First-principles data

At the r2SCAN+rVV10 level, hexafluoroacetylacetone (enol) adsorbed on hydroxylated monoclinic HfO2(-111), with 2.3 terminal OH and 2.3 bridging OH per nm² (coverage 0.76 per nm², intact) (remark: at best metastable, as a reacted form is lower in r2SCAN+rVV10; a bond of the surface opens) shows a surface distortion energy of 2.61 eV, a deformation energy of the adsorbate of 3.79 eV, an adsorbate-surface interaction energy relative to the deformed fragments of -8.19 eV and an adsorption energy contribution from nonlocal vdW correlation of -0.72 eV. At the r2SCAN+rVV10 level, the reaction Hf(NMe2)4 → Hf(NMe2)3* + NMe2* (Hf(NMe2)4 = tetrakis(dimethylamido)hafnium) at a full inhibitor layer of diethyl sulfide (bound by Et2S → C2H5S* + C2H5*; 2.7 per nm²), less one molecule per cell, on bare W(110) (1.48 nm² cell) (remark: not checked against measurements; from a constrained structure, not a true saddle; the inhibitors move aside, over an unknown barrier; the top may be a constrained point on the way into the layer) shows an energy of the transition state with respect to the separated reactants of -0.18 eV and an inhibitor-induced shift in transition-state energy (inhibited minus uninhibited surface, each at its best site) of 3.40 eV. According to RPBE on r2SCAN+rVV10 geometries, single calcium adatom on suspended monolayer WSe₂ (1H polytype) without defects (remark: the same calculation in r2SCAN+rVV10 missed its lab check) has a maximum binding energy over all sites, relative to the free atom (positive = bound) of 0.06 eV and a ΔE_TS for atom permeation, referenced to the gas-phase atom of 4.59 eV. At the transition-state theory on optB88-vdW//r2SCAN+rVV10 level, the reaction C2F3O2* + H* → CF3COOH at a full inhibitor layer of CF3COOH (bound by CF3COOH + OH* → C2O2F3* + H2O; 3.6 per nm²) on amorphous Al₂O₃ with 7.2 OH/nm² (in-plane cell area 1.11 nm²) (remark: r2SCAN+rVV10 missed its lab check on layers' densities and losses; one patch of a glass that a learned potential made; the loss may only thin the layer; the slab has a lower form) shows a log10 of the net rate per site in s⁻¹ at 150 °C, ignoring competing reactions of 0.1, a log10 of the net rate per site in s⁻¹ at 250 °C, ignoring competing reactions of 3.5, a log10 of the net rate per site in s⁻¹ at 350 °C, ignoring competing reactions of 5.8 and a log10 of the net rate per site in s⁻¹ at 450 °C, ignoring competing reactions of 7.5. At the r2SCAN+rVV10 level, benzotriazole adsorbed on bare α-MoO3(010) (undissociated, 0.77 molecules/nm²) (remark: the gap nearly closes, so it's sensitive to the cell and method) shows a surface distortion energy of 0.01 eV, a deformation energy of the adsorbate of 0.00 eV, an adsorbate-surface interaction energy relative to the deformed fragments of -0.45 eV and an adsorption energy contribution from nonlocal vdW correlation of -0.31 eV. According to r2SCAN molecular dynamics, the recoil ejection of SiH3 from the surface of Si(111), with one H on each top Si atom, then modified (added H: 5.2 per nm²) (SiH₃ group with 1 Si–Si back-bond and its Si at 0.55 Å below the outermost atom, launched as a whole with 3.931 eV along the outward normal, 1.15 nm² surface cell, T = 0 K, single trajectory) has a magnetic moment enclosed by the atom-centred spheres of the SiH₃ at a simulation time of 10.56 fs of 0.00 μ_B, a magnetic moment enclosed by the atom-centred spheres of the SiH₃ at a simulation time of 23.3 fs of 0.00 μ_B, a magnetic moment enclosed by the atom-centred spheres of the SiH₃ at a simulation time of 38.7 fs of 0.00 μ_B, a magnetic moment enclosed by the atom-centred spheres of the SiH₃ at a simulation time of 58.5 fs of 0.21 μ_B and a magnetic moment enclosed by the atom-centred spheres of the SiH₃ at a simulation time of 87.1 fs of 0.27 μ_B. According to ωB97M-V//ωB97X-D3(BJ), the gas-phase ion-pair formation e⁻ + BH2(AsH3) → BH2⁻ + AsH3⁺ + e⁻ (remark: not checked against measurements; a ground state's spin is unsure; the neutral has a lower form) has a thermochemical threshold at 0 K of 10.48 eV. At the r2SCAN meta-GGA level, a freestanding 0.84 nm (110) film of rhodium aluminide (RhAl) (Pm3̄m) (4-atomic-layer-thick film) shows a density of states at the Fermi level of 0.429 states/(eV atom). According to scalar-relativistic MP2, a neutral Sc atom interacting with a neutral In atom in vacuum (lowest-energy electronic solution found, vs. two non-interacting atoms) (remark: not checked against measurements) has a two-body interaction energy at 1.3 Å separation of 47.57 eV, a two-body interaction energy at 1.4 Å separation of 32.27 eV, a two-body interaction energy at 1.5 Å separation of 21.87 eV, a two-body interaction energy at 1.6 Å separation of 14.84 eV, a two-body interaction energy at 1.8 Å separation of 6.823 eV and a two-body interaction energy at 2.2 Å separation of 1.232 eV. According to r2SCAN+rVV10, ZrO₂:Ce (Pca2₁, Ce on 3.12% of cation sites) (fully relaxed, one Zr₃₁CeO₆₄ special quasirandom structure (SQS), single-domain, x_1 along the long axis and x_3 along P, with P referenced to fluorite) (remark: not checked against measurements) has a C44 of 87 GPa, a C55 of 88 GPa and a C66 of 123 GPa. At the harmonic transition-state theory on r2SCAN+rVV10//rev-vdW-DF2 level, the reaction CCHCH2CHCCHCH2CO* + O* → CCHCH2CHCCCH2CO* + OH* on Ir(111) (remark: the same calculation in rev-vdW-DF2 missed its lab check on barriers; the barrier may be too low, as DFT didn't follow the whole path) shows a log10 of the forward rate constant in site⁻¹ s⁻¹ at 200 °C and unit coverages of -1.0, a log10 of the forward rate constant in site⁻¹ s⁻¹ at 300 °C and unit coverages of 1.6, a log10 of the forward rate constant in site⁻¹ s⁻¹ at 400 °C and unit coverages of 3.5 and a base-10 logarithm of the per-site reverse rate constant in s⁻¹ at 300 °C and unit coverages of 3.0. According to PBE0-D3(BJ)//ωB97X-D3(BJ), gaseous CoCp(NH3)⁺ (quartet, cation of: ammine(cyclopentadienyl)cobalt) (remark: the doublet is spin-contaminated, so the true gap may differ much) has a change in electronic energy from quartet to doublet of 0.54 eV.